{"compound": "trigonal InGaWO6", "space_group": "P-31c", "method": "LDA", "remark": "doubtful", "hole effective mass m_h* harmonically averaged over directions [m_0]": 2.008}